At the HSE06 level, interstitial H near the interface of amorphous HfO2 on amorphous In2O3 (1.7 Å into the amorphous In2O3 from interface 2, bonded to 1 O at charge +1, bonded to 2 In at charge -1) (remark: one site in one model; one charge is only metastable; this method missed its lab check) shows an E(+1/-1) − EV, with EV of amorphous In₂O₃ of 3.88 eV, a CTL (+1/-1) depth below the a-In₂O₃ CBM of -1.84 eV, an E(+1/-1) − EV, with EV of amorphous HfO₂ of 3.91 eV and a CTL (+1/-1) depth below the a-HfO₂ CBM of 1.65 eV.